Cs2RbSrF5 (space group Immm) was studied in r2SCAN, where its computed direct gap Eg^dir equals 5.98 eV.
Within r²SCAN+rVV10, PaRb₂I₅F (space group I4mm) is found to have a computed direct gap Eg^dir of 1.13 eV and a computed Eg (with SOC) of 0.88 eV.